Computed values

When an isolated slab with 5 metal-atom layers built from bulk antipolar Pbca Hf0.5Zr0.5O2 in the (210) orientation (orientation given in the axes of a 10.0 × 5.2 × 5.1 Å cell, Hf planes alternating with Zr planes, both faces clean) is calculated with r2SCAN+rVV10 (remark: this method missed its lab check), the percentage change from bulk in the separation of cation layers 1 and 2 (labelled from the surface whose vacuum level is higher) is -10.2 %, the percentage change from bulk in the separation of cation layers 2 and 3 (labelled from the surface whose vacuum level is higher) is 3.8 %, the percentage change from bulk in the separation of cation layers 3 and 4 (labelled from the surface whose vacuum level is higher) is 5.8 % and the percentage change from bulk in the separation of cation layers 4 and 5 (labelled from the surface whose vacuum level is higher) is -16.0 %.